Compound, System, Functional, Remark, Mean ICOHP for F-Si pairs where the added F binds to 1 Si [eV], Average F–Si ICOBI of added F atoms coordinated to 1 Si
"α-quartz SiO2(10-10) with 7.6 vicinal silanols per nm², after adsorbing 0.8 HF per nm²", 1.31 nm² cell, r2SCAN+rVV10, from a provisional projection, -8.77, 0.64